Simulation summary

Within harmonic transition-state theory on rev-vdW-DF2, the reaction Ru(dmpd)2* + H* → Ru(dmpd)* + Hdmpd* on Ru(0001) precovered with 5.0 H per nm² (1.59 nm² cell, Hdmpd: 2,4-dimethyl-1,3-pentadiene, dmpd: 2,4-dimethylpentadienyl) (remark: this method missed its lab check on clean surfaces' barriers; the search may have missed a lower arrangement of the layer; the barrier may be too low, as DFT didn't follow the whole path; DFT didn't follow the whole path; may be too fast, as any rise to the separated fragments isn't counted) is found to have a base-10 logarithm of the per-site forward rate constant in s⁻¹ at 200 °C and unit coverages of 5.2, a base-10 logarithm of the per-site forward rate constant in s⁻¹ at 300 °C and unit coverages of 6.6 and a base-10 logarithm of the per-site forward rate constant in s⁻¹ at 400 °C and unit coverages of 7.7.
Within harmonic transition-state theory on optB88-vdW//rev-vdW-DF2, the reaction MoO(PhEt)* → Mo(PhEt)* + O* on Mo(110) (PhEt: ethylbenzene) (remark: the same calculation in rev-vdW-DF2 missed its lab check on barriers; the saddle has no imaginary mode on a rigid slab) is found to have a log10 k_fwd (s⁻¹) at 200 °C of 4.7, a log10 k_fwd (s⁻¹) at 300 °C of 6.2, a log10 k_fwd (s⁻¹) at 400 °C of 7.2 and a log10(k_rev/s⁻¹) at 300 °C, per site at unit coverages of 4.6.